Calculated properties

With r2SCAN+rVV10, we obtain for the (10-11) surface of CaMg2Bi2 in P-3m1 (ending in Mg over Bi, from the bulk band edges) an ionization potential of 3.7 eV.

Calculations on the (1 0 -1) face of YAsP4 in P2_1/m (terminated by As (out of YAs), with Y (out of YAs) and 2 P beneath, from the bulk band edges) with hybrid DFT (HSE06) yield an ionization potential of 5.3 eV.

With r2SCAN+rVV10, we obtain for the (0 1 1) face of Pb(AsF6)F in P-1 (PbF-terminated, with F beneath, from the bulk band edges) an ionization potential of 8.3 eV.

With hybrid DFT (HSE06), we obtain for the (1 1 0) face of Sr2SnS4 in Ama2 (S-terminated, with 3 S beneath, from the bulk band edges) an ionization potential of 7.1 eV.

Calculations on the (1 0 0) face of BiSnBS4 in P2_1 (terminated by a half-occupied layer of S, with B beneath, from the bulk band edges) with r2SCAN+rVV10 yield an ionization potential of 5.8 eV.

Calculations on the (0001) surface of KBiSe2 in R-3m (ending in half a plane of K over Se, from the bulk band edges) with r2SCAN+rVV10 yield an ionization potential of 2.2 eV.

Calculations on the (001) surface of BaFe4InO7 in P21 (ending in Fe over O, from the bulk band edges) with hybrid DFT (HSE06) yield an ionization potential of 5.1 eV.

With hybrid DFT (HSE06), we obtain for the (10-11) face of rubidium magnesium chloride in P6_3/mmc (terminated by Cl (out of RbCl3), with RbCl beneath, from the bulk band edges) an ionization potential of 7.8 eV.

With r2SCAN+U, we obtain for the (1 0 0) face of Sr2Mn2SnO8 in C2/m (Sr-terminated, with 4 O beneath, from the bulk band edges) an ionization potential of 2.7 eV.

With DFT (r2SCAN), we obtain for the (0 0 1) face of copper molybdate-III (O-terminated, with O and Mo beneath, from the bulk band edges) an ionization potential of 8.4 eV.

Calculations on the (0 0 1) face of sodium tetraiodoindate in P2_1/c (I-terminated, with I and Na beneath, from the bulk band edges) with hybrid DFT (HSE06) yield an ionization potential of 6.9 eV.

With DFT (r2SCAN), we obtain for the (0 1 0) face of Dy2Cu(SO4)2(TeO3)2 in P-1 (O-terminated, with O and Te beneath, from the bulk band edges) (remark: 4f levels left out) an ionization potential of 6.8 eV.

Calculations on the (1 0 0) face of MgIn2F4 in C2/c (In-terminated, with F beneath, from the bulk band edges) with DFT (r2SCAN) yield an ionization potential of 4.0 eV.

Calculations on the (311) surface of DyPtSb in F-43m (ending in Pt over Sb, from the bulk band edges) with DFT (r2SCAN) (remark: 4f levels left out) yield an ionization potential of 4.5 eV.

With hybrid DFT (HSE06), we obtain for the (1 0 -1) face of CaMg5Se6 in C2/m (Se-terminated, with CaMg5Se4 beneath, from the bulk band edges) an ionization potential of 5.5 eV.

Calculations on the (1 0 0) face of downeyite (selenium dioxide) (O-terminated, with SeO2 beneath, from the bulk band edges) with hybrid DFT (HSE06) yield an ionization potential of 9.2 eV.

With hybrid DFT (HSE06), we obtain for the (0 1 0) face of NaYGeO4 in Pnma (terminated by a half-occupied layer of Na, with O beneath, from the bulk band edges) an ionization potential of 7.3 eV.

With r2SCAN+rVV10, we obtain for the (001) surface of Rb2ZnBr4 in Pnma (ending in Rb over 2 Br, from the bulk band edges) an ionization potential of 6.2 eV.

With hybrid DFT (HSE06), we obtain for the (1 3 0) face of BaSr3O4 in Cmmm (terminated by a half-occupied layer of BaSr, with O beneath, from the bulk band edges) an ionization potential of 3.4 eV.

Calculations on the (11-20) surface of delafossite YCuO2 in R-3m (ending in YCuO2 over YCuO2, from the bulk band edges) with DFT (r2SCAN) yield an ionization potential of 4.2 eV.

With DFT (r2SCAN), we obtain for the (1 0 1) face of Sr2Cu2CoO2S2 in I4/mmm (CoO-terminated, with S beneath, from the bulk band edges) an ionization potential of 4.7 eV.

Calculations on the (1 1 0) face of MgCd3O4 in P-43m (MgCdO2-terminated, with O beneath, from the bulk band edges) with hybrid DFT (HSE06) yield an ionization potential of 6.6 eV.

With DFT (r2SCAN), we obtain for the (012) surface of BaYCo2O5 in Pmma (ending in half a plane of O over 2 O, 2 O, Co, Ba2Y2Co2, Co, 2 O, 2 O, 2 O and 2 O, from the bulk band edges) an ionization potential of 4.1 eV.

With hybrid DFT (HSE06), we obtain for the (1 0 0) face of SrCaO2 in I4_1/amd (SrCaO2-terminated, with SrCaO2 beneath, from the bulk band edges) an ionization potential of 4.7 eV.

Calculations on the (011) surface of Mn(H2PO4)2·2H2O in P21/c (ending in half a plane of H4O2 over O, PO, H, HO, O, half a plane of H4O2 and H, from the bulk band edges) with hybrid DFT (HSE06) yield an ionization potential of 6.2 eV.

With r2SCAN+rVV10, we obtain for the (10-10) face of CoSc7I12 in R-3 (I-terminated, with I, I (out of ScI), Sc (out of ScI), I, Sc, I, I, Sc and CoSc beneath, from the bulk band edges) an ionization potential of 4.5 eV.

Calculations on the (10-14) face of LiErSe2 in R-3m (LiErSe2-terminated, with LiErSe2 beneath, from the bulk band edges) with hybrid DFT (HSE06) (remark: 4f levels left out) yield an ionization potential of 5.5 eV.

With hybrid DFT (HSE06), we obtain for the (1 0 0) face of lithium yttrium tungstate in P2/c (O-terminated, with a half-occupied layer of Li and O beneath, from the bulk band edges) an ionization potential of 8.3 eV.

With hybrid DFT (HSE06), we obtain for the (001) surface of SrCaNi(PO4)2 in P-1 (ending in Ni over O, from the bulk band edges) an ionization potential of 6.8 eV.

With hybrid DFT (HSE06), we obtain for the (0 1 0) face of Ba2MgHfSe5 in Cmc2_1 (terminated by a half-occupied layer of Se, with Mg beneath, from the bulk band edges) an ionization potential of 6.5 eV.

With hybrid DFT (HSE06), we obtain for the (0 0 1) face of K2CdCr2O8·2H2O in P-1 (H-terminated, with 2 O beneath, from the bulk band edges) an ionization potential of 8.1 eV.

With hybrid DFT (HSE06), we obtain for the (2 0 -1) face of lanthanum oxysulfate in C2/c (terminated by 2 O, with O beneath, from the bulk band edges) an ionization potential of 7.2 eV.